First-principles data

r²SCAN run on amorphous Ga-Zn mixed oxide with a molar Ga-to-Zn ratio of 5:1, Ga atom (neighbours O at 1.90, 1.92, 1.93, 1.95 and 2.00 Å; nearest metal Ga at 2.89 Å; 2.28 Å from the defect) at an O vacancy (charge +2; the missing O was bonded to 1 Ga and 2 Zn; nearest metals Ga at 2.3 Å, Zn at 2.9 Å, Ga at 2.9 Å, Zn at 2.9 Å and Ga at 3.3 Å) (remark: such values missed their lab check; a learned potential made the glass) finished: ⁷¹Ga C_Q = 24.4 MHz, asymmetry parameter η of the electric field gradient tensor = 0.42
LAK on r²SCAN geometries run on amorphous InGaZnO4 quenched at 270 K/ps, Ga atom (bonded to 4 O; 3.78 Å from the defect) at an O vacancy (charge 0; the missing O was bonded to 1 In, 1 Ga and 2 Zn; nearest metals Ga at 1.5 Å, In at 1.9 Å, Zn at 2.2 Å, Zn at 2.5 Å and In at 3.5 Å) (remark: such values missed their lab check; a learned potential made the glass; the sign means little, as η is near 1) finished: ⁷¹Ga C_Q = -15.4 MHz
r²SCAN with semicore states run on non-crystalline In–Ga–Zn oxide with [In]:[Ga]:[Zn] = 1:1:2, Ga atom (bonded to 4 O at 1.81 to 1.85 Å), pristine structure from quench run 4 (remark: such values missed their lab check; a learned potential made the glass) finished: ⁷¹Ga C_Q = -15.1 MHz
r²SCAN run on amorphous-phase Ga2O3, Ga atom (bonded to 6 O; to 5 O without the defect; 2.40 Å from the defect) at interstitial H (charge -1; as a hydroxyl; nearest metals Ga at 2.4 Å, Ga at 2.4 Å, Ga at 2.8 Å, Ga at 3.2 Å and Ga at 3.4 Å) (remark: such values missed their lab check; a learned potential made the glass; metals trap two of the electrons, and in HSE06 such forms are almost never as stable as charge +1; includes a lasting rearrangement of the glass) finished: ⁷¹Ga C_Q = -14.1 MHz, asymmetry parameter η of the electric field gradient tensor = 0.38
LAK on r²SCAN geometries run on non-crystalline In–Ga–Zn oxide with [In]:[Ga]:[Zn] = 1:3:6, Ga atom (bonded to 4 O; 3.17 Å from the defect) at an O vacancy (charge +2; the missing O was bonded to 1 In and 2 Zn; nearest metals In at 2.3 Å, Zn at 2.6 Å, Zn at 2.9 Å, Zn at 2.9 Å and Zn at 3.1 Å) (remark: such values missed their lab check; a learned potential made the glass) finished: ⁷¹Ga C_Q = -15.1 MHz
LAK on r²SCAN geometries run on non-crystalline In–Ga–Zn oxide with [In]:[Ga]:[Zn] = 1:3:2, Ga atom (bonded to 4 O; 3.93 Å from the defect) at an O vacancy holding two H (charge +2; as one H on metal and a hydroxyl; the missing O was bonded to 2 Ga and 1 Zn; nearest metals Ga at 1.7 Å, Zn at 1.9 Å, Ga at 2.5 Å, Ga at 3.1 Å and In at 3.5 Å) (remark: such values missed their lab check; a learned potential made the glass) finished: ⁷¹Ga C_Q = 16.5 MHz
LAK on r²SCAN geometries run on amorphous In-Ga-Zn oxide (In:Ga:Zn = 1:4:1), Ga atom (bonded to 5 O; 3.72 Å from the defect) at an O vacancy (charge +2; the missing O was bonded to 1 In and 2 Ga; nearest metals In at 2.2 Å, Ga at 2.7 Å, Ga at 2.8 Å, In at 3.3 Å and Ga at 3.5 Å) (remark: such values missed their lab check; a learned potential made the glass) finished: ⁷¹Ga C_Q = -13.8 MHz
LAK on r²SCAN geometries run on non-crystalline In–Ga–Zn oxide with [In]:[Ga]:[Zn] = 1:2:1, Ga atom (bonded to 4 O and 1 H; to 5 O without the defect; 1.86 Å from the defect) at interstitial H (charge -1; as H on metal; nearest metals Zn at 1.7 Å, Ga at 1.9 Å, Zn at 2.6 Å, Ga at 2.9 Å and In at 3.0 Å) (remark: such values missed their lab check; a learned potential made the glass; usually not the lowest form at this charge; includes a lasting rearrangement of the glass) finished: ⁷¹Ga C_Q = 19.7 MHz